Calculated properties

r2SCAN+U+rVV10 predicts that Fr4MnCl6 (R-3c) has a volume of 36 Å³/atom.